r2SCAN gives monoclinic Ga3AlAs3Sb (Cm) (uniaxial strain ∥ [001]: +1.6%) an electron effective mass of 0.07 m_e.
PBE predicts that monoclinic SnSi2C3 (Cm) ((001)-plane biaxial strain: -0.75%) has an electron effective mass of 0.32 m_e.
LAK predicts that rhombohedral ordered Sn0.2Si0.8C (R3m) (sheared by +6.75% between the [1-100] and [0001] axes) has an electron effective mass of 0.42 m_e.
PBE predicts that tetragonal lead titanate ((001)-plane biaxial strain: +1.5%, cell clamped out of plane) (remark: doubtful: it relaxed to a cell whose proportions differ from the given one's by over 8%) has an electron effective mass of 1.04 m_e.